Calculated properties

Q: What does DFT-r2SCAN give for a (11-20)-oriented surface of rhombohedral FeCoPtNi (space group R3m) (5.2 Å thick)?
A: The work function is 4.62 eV.

Task: estimate the SG4 result for a (10-10)-oriented surface of hexagonal Y6GaSb2 (space group P-62m) (21.2 Å thick).
Answer: work function 3.04 eV

Q: What does DFT-r2SCAN give for a (10-10)-oriented film of ScPd2Sn (slab thickness of about 12 Å, indexed in the ordered cell, Pd atoms nearest the surface replaced with Ni)?
A: The work function is 3.73 eV.

Task: estimate the r2SCAN+SOC result for a (100)-oriented surface of tetragonal TaGeSb (space group P4/nmm) (7.4 Å thick).
Answer: work function 4.47 eV

Q: What does r2SCAN+SOC give for the (010) surface of La4Bi2AsN2 (space group C2/m) (6.2 Å film)?
A: The work function is 2.63 eV.

Q: What does DFT-HSE06 give for a (001)-oriented surface of orthorhombic Hf5TaRu6 (space group Immm) (13.6 Å thick)?
A: The work function is 4.35 eV.

Task: estimate the DFT-PBEsol result for a (100)-oriented surface of monoclinic Co2PtNi8 (space group C2/m) (12.3 Å thick).
Answer: work function 4.60 eV

Task: estimate the DFT-HSE06 result for a (110)-oriented film of MoO2 (thickness ~10 Å, S replacing the outermost O atoms).
Answer: work function 5.21 eV

Task: estimate the optB88-vdW result for a (101)-oriented surface of tetragonal Hf3RuCu2 (space group P4/mmm) (9.1 Å thick).
Answer: work function 3.71 eV

Q: What does DFT-r2SCAN give for a (100)-oriented surface of tetragonal Ag2Cu (space group P4/nmm) (9.9 Å thick)?
A: The work function is 4.11 eV.

Q: What does DFT-HSE06 give for a (010)-oriented surface of monoclinic Hf5TaC6 (space group C2/m) (9.7 Å thick)?
A: The work function is 3.16 eV.

Q: What does HSE12s give for the (010) surface of Sc6GeS5 (space group C2/m) (16.5 Å film)?
A: The work function is 2.86 eV.